Compound	Space group	System	Theory	Remark	Ballistic conductance [G₀]	Area-specific ballistic conductance G_bal/A [×10¹⁵ S/m²]	Ballistic conductance per unit area relative to bulk	Conductivity relative to bulk at the same constant relaxation time
Cu3Al	Pmmn	free-standing 0.76 nm diameter [100] nanowire, with the a axis shorter than b, 16 atoms per repeat, as Al4Cu12, 300 K, current along the wire	r2SCAN meta-GGA	not checked against measurements	5.07	0.854	0.813	0.762